First-principles data

Crystal & Symmetry & Case & Functional & Remark & E$_{form}$ [eV] \\
\hline
Ni$_{2}$RhHf & P4/mmm & neutral interstitial carbon atom, 32-atom cell, from the pure elements & optPBE-vdW & doubtful: it includes the strain energy of another functional's geometry & -0.32 \\
CrCa$_{3}$N$_{3}$ & Cmcm & neutral calcium vacancy (site 1 of 2), 28-atom cell, from the pure elements & HSE06 & doubtful: it includes the strain energy of another functional's geometry & 1.97 \\
ZnSn$_{3}$Cd$_{2}$O$_{6}$ & Cm & neutral interstitial fluorine atom, 24-atom cell, from the pure elements & LDA & - & -3.52 \\
NiRh$_{2}$Ta & P4/mmm & neutral rhodium vacancy, 32-atom cell, from the pure elements & r2SCAN & - & 2.42 \\
Ca2N & R-3m & neutral N vacancy, 36-atom cell, N-rich & PBEsol & - & 2.56 \\
Ca2IrCuN & P4/mmm & neutral Cu interstitial, 30-atom cell, from the pure elements & r²SCAN+SOC & doubtful: it includes the strain energy of another functional's geometry & 0.98 \\
ordered CdS$_{0.6}$Se$_{0.4}$ & C2 & neutral cadmium vacancy (site 1 of 3), 30-atom cell, from the pure elements & PBEsol & - & 3.38 \\
Sn$_{2}$BaF$_{5}$I & Pmma & neutral barium vacancy, 36-atom cell, from the pure elements & SevenNet-0 (machine-learned potential) & - & 6.77 \\
Sn$_{3}$In$_{12}$Mg & P4/mmm & neutral indium vacancy (site 2 of 5), 32-atom cell, from the pure elements & PBEsol & - & 0.52 \\
Y$_{5}$Sb$_{3}$ & P6$_{3}$/mcm & neutral antimony vacancy, 32-atom cell, Sb-rich & LDA & doubtful: it includes the strain energy of another functional's geometry & 4.58 \\
SrMg5 & P4/mmm & neutral Sr vacancy, 54-atom cell, Mg-rich & r²SCAN+SOC & doubtful: it includes the strain energy of another functional's geometry & 1.29 \\
Ti$_{2}$BiNaO$_{6}$ & P4mm & neutral sodium vacancy, 40-atom cell, from the pure elements & r²SCAN+D3(BJ)-ATM & doubtful & 5.00 \\